| formula | space group | system | theory | remark | mean atomic volume [Å³ per atom] |
|---|---|---|---|---|---|
| orthorhombic Rb₂LiBi | Cmcm | - | SG4 | - | 40.5 |
| triclinic H₂SeCl | P1 | pressurized to 2 GPa | r2SCAN+D3(BJ) | - | 16.6 |
| orthorhombic V₂ReCuAs₂ | Imma | - | HSE06 | - | 14.3 |
| orthorhombic Be₂C₃ | Pnnm | - | PBEsol | - | 8.1 |
| ZnRh2In | Fm-3m | - | LDA | - | 14.4 |
| CuCNTe | R3m | - | PBEsol | - | 22.8 |
| SrSn2Ge2 | P-3m1 | - | r2SCAN | - | 28.1 |
| orthorhombic AlW₂C₂ | Immm | - | SevenNet-l3i5 (machine-learned potential) | doubtful: it relaxed to a cell whose proportions differ from the given one's by over 8% | 11.7 |
| triclinic CuInSiTe₃Se | P1 | - | r2SCAN | - | 29.2 |
| tetragonal LaMnSi₃ | I4mm | - | HSE12s | - | 17.3 |
| trigonal AsP | P-3m1 | - | vdW-DF-C09 | doubtful: it relaxed to a cell whose proportions differ from the given one's by over 8% | 21.5 |
| rhombohedral La₄Mg₃Ga | R-3m | - | PET-OMAD-S (machine-learned potential) | - | 28.6 |
| GaAlN2 | R-3m | +0.8% uniaxial strain along [11-20] | r2SCAN | - | 8.9 |
| trigonal HfZr₃Ti₂N₆ | P-3m1 | - | PBEsol | - | 10.9 |
| orthorhombic oxygen (O) | Cmme | - | r2SCAN+D3(BJ)-ATM | - | 11.9 |
| RuRhPt4Al6 | I4/mmm | - | HSE06 | - | 14.0 |
| Hg4ZnSe5 | R3m | - | PBEsol+U | - | 27.5 |
| TaPb2CGe2 | I-4m2 | - | r2SCAN | - | 23.0 |
| tetragonal Cs₂KMoBr₄F₂ | I4/mmm | - | HSE06 | - | 32.1 |
| trigonal TaV₃Ga₂C₂ | P3m1 | - | MACE-MPA-0 (machine-learned potential) | - | 12.6 |
| tetragonal ordered HgS₀.₂₅Se₀.₂₅Te₀.₅ | P-42m | - | PET-MAD-S 1.6 (machine-learned potential) | - | 31.6 |
| tetragonal Mo₂Si | I4/mcm | - | r2SCAN+SOC | - | 14.4 |
| triclinic CaThIBr₅ | P1 | - | HSE06+D3(BJ) | - | 35.6 |
| hexagonal Ca₄Ta₂O₉ | P6₃/m | - | MACE-MPA-0 (machine-learned potential) | - | 14.4 |